First-principles data

formula & system & theory & remark & energy of mixing from Al6Se5S and Ga6Se5S as such sheets [meV/atom] \\
\hline
Ga$_4$Al$_2$Se$_5$S & isolated sheet & PBEsol & doubtful: the cell and its end members may not have kept one structure & -9.012 \\